First-principles data

the product complex of the gas-phase ligand exchange Ru(acac)2(CO)2 + SiH2I2 → Ru(acac)I(CO)2 + SiH2IOC(CH3)(CHC(CH3)(O)) (singlet; acac: acetylacetonate) was studied in PBE0-D3(BJ)//ωB97X-D3(BJ) (remark: not checked against measurements), where its 298 K enthalpy referenced to the isolated reactants equals -93.6 kJ mol⁻¹.